DFT results

When AgSbF6 in Ia-3 is calculated with DFT (r2SCAN), the electron band mass is 0.56 m0. We ran r²SCAN+rVV10 on BaNaP in P6̄2m, #189 and found that its electron band mass is 0.44 m0.